At the PBEsol ΔSCF on r2SCAN+rVV10 geometries level, a surface Hf atom (bonded to 7 O; 1.8 Å below the adsorbate-free surface's top heavy atom) beside reacted tBuCOOH (split into C5H9O2 (on Hf) and H (on O)) on (-111)-oriented monoclinic HfO2 after surface hydroxylation (2.3 × 10¹⁴ terminal and 2.3 × 10¹⁴ bridging OH groups/cm²) (coverage 0.76 per nm²) (remark: its lab check passed, but had no case like this; other products may be lower; less sure for a transition metal in a compound) shows a XPS chemical shift of Hf 4f7/2 from the substrate component of 0.15 eV.